Calculated properties

According to DFT (r2SCAN), IrMnCa2Si2 (P-4m2, no. 115) has a ΔEf of -0.67 eV per atom.
At the DFT (r2SCAN) level, ZnCu2 (Immm, no. 71) shows a ΔEf of -0.08 eV per atom.